Al2PBr in Cm was studied in PBE+D3(BJ), where its energy of formation equals -0.38 eV per atom.